Computed values

The (110) facet of NaIn (space group No. 221) (film thickness 10.7 Å) was studied in LDA, where its D(E) averaged from about 0.2 eV below to about 0.2 eV above EF equals 0.485 states/eV per atom.